Within r2SCAN, Rh5Ge3 (space group Pbam) is found to have a spectral width of the hyperbolic region of 0.00 eV, a CIELAB chroma C*ab of 3, a lightness index L* of 80, an a* of 0.00, a CIELAB yellow-blue coordinate b* of 3 and a lowest of the three principal plasma energies of 2.07 eV.
Within r2SCAN, Ba6IrPd2 (space group Pnnm) is found to have a density ρ of 5.13 g/cm3, an energy above the convex hull of competing phases of 17 meV atom⁻¹, an atomization energy per atom of 3.43 eV atom⁻¹ and a density of states at the Fermi level of 0.64 per eV per atom.
GaAl2Te3 (space group C2/m) was studied in Boltzmann equation in r2SCAN+D4, where its wave-like tunneling fraction of the lattice thermal conductivity at room temperature from the Boltzmann transport equation with r2SCAN equals 1.00 %, its directionally averaged lattice thermal conductivity κL at room temperature from the r2SCAN phonon BTE equals 6.07 W/(m K), its average frequency-normalised phonon broadening at room temperature from r2SCAN including dispersion interactions equals 0.7 %, its minimum over directions of the lattice thermal conductivity κl at room temperature from r2SCAN Boltzmann transport equals 0.87 W/(m K) and its ratio of the largest to the smallest principal lattice thermal conductivity at room temperature in r2SCAN with van der Waals interactions equals 14.6.
The (10-1) surface of Y2W2C3 (space group C2/m) was studied in r2SCAN, where its surface energy equals 2.33 J/m2.
Within HSE06+D3, BiSbSe3 (space group Pnma) is found to have a volume per atom of 26.0 Å³/atom.
Cr8O21 (space group P-1) (gap: own, wavelength: 612, thickness: 500) was studied in r2SCAN, where its calculated offset of the absorption edge above Eg equals 0.06 eV, its calculated EP at the smallest direct gap equals 0.04 eV, its refractive index at 612 nm equals 2.90 and its Δn(612 nm) equals 0.502.
Rb4In2S5 (space group P-1) was studied in r2SCAN+rVV10, where its incompressibility equals 22 GPa.
Within HSE06, Ag2FeSnS4 (space group I-4) is found to have a calculated smallest direct band-gap energy Eg,dir of 1.68 eV.